Task: estimate the ωB97M-V/SMD//B3LYP-D4 with no outer waters result for the uncharged aqueous species [Ti(C3H6NO3)(OH)3(H2O)] (distorted octahedral, singlet, ligand bound by 1 amine N and 1 carboxyl O, protonated at alcohol O; ligand, in any protonation state: L-serinate).
Answer: Wiberg bond order from Ti to the ligand's carboxyl O 0.47, Wiberg bond order from Ti to the ligand's amine N 0.33, lowest Wiberg bond order from Ti to hydroxide 0.93, highest Wiberg bond order from Ti to hydroxide 0.96 and Wiberg bond order from Ti to water 0.25

Task: estimate the ωB97M-V/SMD//B3LYP-D4 with no outer waters result for the uncharged aqueous species [TiO(C4H2O4)(H2O)3] (distorted octahedral, singlet, ligand bound by 2 carboxyl O; ligand, in any protonation state: maleate).
Answer: Wiberg bond order from Ti to the ligand's carboxyl O 0.55, Wiberg bond order from Ti to oxo 2.00, lowest Wiberg bond order from Ti to water 0.12 and highest Wiberg bond order from Ti to water 0.33